r2SCAN predicts that orthorhombic CuPbO₂ (#74) has a density of 8.87 g cm⁻³, an energy above the convex hull of competing phases of 32 meV per atom and a cohesive energy per atom of 4.07 eV per atom.
r2SCAN predicts that cubic ZnPtLiNa (#216) has a density of 7.79 g cm⁻³, a cohesive energy per atom of 2.81 eV per atom and a Fermi-level density of states of 0.28 per eV per atom.
r2SCAN gives orthorhombic Ga₃Sc₅ (#63) a density of 4.40 g cm⁻³, an energy above the convex hull of competing phases of 114 meV per atom, a cohesive energy per atom of 4.07 eV per atom and a Fermi-level density of states of 0.81 per eV per atom.
r2SCAN+rVV10 gives trigonal CoTeCl (#156) a density of 5.67 g cm⁻³, an energy above the convex hull of competing phases of 149 meV per atom and a cohesive energy per atom of 3.42 eV per atom.
r2SCAN gives tetragonal Ti₂HfThO₈ (#82) a density of 7.43 g cm⁻³, an energy above the convex hull of competing phases of 56 meV per atom and a cohesive energy per atom of 7.31 eV per atom.
r2SCAN predicts that orthorhombic TiMgLi₂O₄ (#31) has a density of 2.82 g cm⁻³, an energy above the convex hull of competing phases of 49 meV per atom and a cohesive energy per atom of 5.46 eV per atom.
r2SCAN+rVV10 predicts that CsTl4F5 (P-1) has a density of 7.91 g cm⁻³, an energy above the convex hull of competing phases of 33 meV per atom and a cohesive energy per atom of 3.50 eV per atom.
Experimentally, Cs2SO4 (Pnma) has a density of 4.24 g/cm³ (288 to 298 K). PBE predicts that trigonal Cs₂SO₄ (#164) has a density of 3.81 g cm⁻³, an energy above the convex hull of competing phases of 23 meV per atom and a cohesive energy per atom of 4.26 eV per atom.